Calculated properties

a Si dangling bond (backed by three Si) with added H near the interface of SiO2 on Si(001) (model 3), 0.9 Å into the Si from interface 2; HSE06 hybrid DFT (remark: one site in one model); total spin moment in charge state 0 0.00 μB
V_O near the a-HfO2/1L-WS2 interface, distance to interface 1 = 3.2 Å, in a-HfO2, Hf coordination number 3; HSE06+D3(BJ) (remark: one site in one model); total spin moment in charge state +2 0.00 μB; shortest Hf···Hf separation across the vacancy, charge state +2 3.40 angstrom